Calculated properties

| formula | system | functional | remark | result |
|---|---|---|---|---|
| aluminum- and tantalum-doped TiO2 anatase (1 Al and 1 Ta in place of titanium in 8 formula units) | lowest-energy config. found, stress = 0, SG P-42m, ideal anatase axes, a ≤ b | PBEsol on r2SCAN+rVV10 geometries | not checked against measurements | mean Born effective charge of Ti along a 6.52 e; mean Born effective charge of Ti along b 6.52 e; mean Born effective charge of Ti along c 5.34 e; mean Born effective charge of Al along a 3.59 e; mean Born effective charge of Al along b 3.59 e; mean Born effective charge of Al along c 3.78 e |
| rutile-structured TiO2 | C2/m film in (111) orientation, epitaxial strain η = -0.5%, ideal rutile axes labeled so that a ≤ b | PBEsol on r2SCAN+rVV10 geometries | not checked against measurements | mean Born effective charge of Ti along a 6.33 e; mean Born effective charge of Ti along b 6.33 e; mean Born effective charge of Ti along c 7.63 e; mean Born effective charge of O along a -3.16 e; mean Born effective charge of O along b -3.16 e; mean Born effective charge of O along c -3.81 e |